DFT results

r2SCAN+rVV10 run on NbO₂I in P2₁/m finished: wavenumber of the softest optical phonon = 50 1/cm, highest optical phonon frequency for q → 0 including the nonanalytic term = 849 1/cm
r2SCAN+rVV10 run on Tl2HgSnSe4 in I-42m finished: wavenumber of the softest optical phonon = 25 1/cm, highest optical phonon frequency for q → 0 including the nonanalytic term = 248 1/cm, in-phase vibration frequency of Tl and its periodic replicas = 43 1/cm
r2SCAN+rVV10 run on NdInS₂ in Fd3̄m finished: wavenumber of the softest optical phonon = 15 1/cm, wavenumber of the lowest infrared-active vibration = 42 1/cm, negative-permittivity bandwidth in the 30–330 cm⁻¹ range = 116 1/cm
r2SCAN+rVV10 run on SrLaBr₅ in P2₁/m finished: wavenumber of the softest optical phonon = 30 1/cm, highest phonon frequency = 196 1/cm
r2SCAN+rVV10 run on BaCu₂S₂ in I4/mmm finished: wavenumber of the softest optical phonon = 77 1/cm, highest optical phonon frequency for q → 0 including the nonanalytic term = 303 1/cm, in-phase vibration frequency of Cu and its periodic replicas = 106 1/cm
r2SCAN+rVV10 run on BaHfTeSe₂ in Pnma finished: wavenumber of the softest optical phonon = 26 1/cm, highest optical phonon frequency for q → 0 including the nonanalytic term = 245 1/cm
r2SCAN+D4 run on monoclinic aluminum orthoniobate finished: wavenumber of the softest optical phonon = 125 1/cm, highest optical phonon frequency for q → 0 including the nonanalytic term = 1047 1/cm, combined spectral width of the hyperbolic regions = 612 1/cm, wavenumber of the lowest infrared-active vibration = 223 1/cm
r2SCAN+rVV10 run on PrTiO2N in P212121 finished: wavenumber of the softest optical phonon = 89 1/cm, highest optical phonon frequency for q → 0 including the nonanalytic term = 908 1/cm, combined spectral width of the hyperbolic regions = 466 1/cm, wavenumber of the lowest infrared-active vibration = 109 1/cm
r2SCAN+rVV10 run on ZrV₂O₆F₂ in P3̄m1 finished: wavenumber of the softest optical phonon = -29 1/cm, highest optical phonon frequency for q → 0 including the nonanalytic term = 1041 1/cm
r2SCAN+rVV10 run on Ge₃Br₂Cl₄ in P1̄ finished: wavenumber of the softest optical phonon = 24 1/cm, highest optical phonon frequency for q → 0 including the nonanalytic term = 291 1/cm
r2SCAN+rVV10 run on NaPb₂SbTe₄ in Cm finished: wavenumber of the softest optical phonon = 33 1/cm, highest optical phonon frequency for q → 0 including the nonanalytic term = 155 1/cm
r2SCAN+rVV10 run on Ba₂SrI₆ in Immm finished: wavenumber of the softest optical phonon = 35 1/cm, highest phonon frequency = 127 1/cm
r2SCAN+rVV10 run on ZrTi₂S₆ in P3̄1m finished: wavenumber of the softest optical phonon = 74 1/cm, highest optical phonon frequency for q → 0 including the nonanalytic term = 381 1/cm
r2SCAN+rVV10 run on TaSF₃ in Immm finished: wavenumber of the softest optical phonon = -242 1/cm, highest optical phonon frequency for q → 0 including the nonanalytic term = 692 1/cm
r2SCAN+rVV10 run on 3R-moly disulfide finished: wavenumber of the softest optical phonon = 288 1/cm, highest optical phonon frequency for q → 0 including the nonanalytic term = 471 1/cm
r2SCAN+rVV10 run on Tl₂SnS₃ in C2/m finished: wavenumber of the softest optical phonon = 9 1/cm, highest optical phonon frequency for q → 0 including the nonanalytic term = 380 1/cm, in-phase vibration frequency of Tl and its periodic replicas = 46 1/cm
r2SCAN+rVV10 run on Li2TeCl6 in P-31m finished: wavenumber of the softest optical phonon = 80 1/cm, wavenumber of the lowest infrared-active vibration = 113 1/cm, negative-permittivity bandwidth in the 30–330 cm⁻¹ range = 6 1/cm
r2SCAN+rVV10 run on Cs₂PdAs₂ in Cmcm finished: wavenumber of the softest optical phonon = 42 1/cm, highest optical phonon frequency for q → 0 including the nonanalytic term = 290 1/cm
r²SCAN run on Ba4Mg3Ge20 in Pm-3n finished: wavenumber of the softest optical phonon = 23 1/cm, highest zone-centre vibrational wavenumber excluding the longitudinal-optical (LO) shift = 300 1/cm, in-phase vibration frequency of Ba and its periodic replicas = 60 1/cm
r2SCAN+rVV10 run on Ba₅Se₃Cl₄ in R3̄m finished: wavenumber of the softest optical phonon = 34 1/cm, highest phonon frequency = 205 1/cm
r2SCAN+rVV10 run on zircon-type scandium(III) phosphate finished: wavenumber of the softest optical phonon = 118 1/cm, highest optical phonon frequency for q → 0 including the nonanalytic term = 1208 1/cm
r2SCAN+rVV10 run on Th2N2Te in I4/mmm finished: wavenumber of the softest optical phonon = 67 1/cm, highest optical phonon frequency for q → 0 including the nonanalytic term = 616 1/cm, combined spectral width of the hyperbolic regions = 260 1/cm
r2SCAN+rVV10 run on potassium monouranate in I4/mmm finished: wavenumber of the softest optical phonon = 104 1/cm, highest optical phonon frequency for q → 0 including the nonanalytic term = 785 1/cm, in-phase vibration frequency of K and its periodic replicas = 128 1/cm
r2SCAN+rVV10 run on ordered W₀.₅Mo₀.₅O₃ in Pc finished: wavenumber of the softest optical phonon = 58 1/cm, highest optical phonon frequency for q → 0 including the nonanalytic term = 1046 1/cm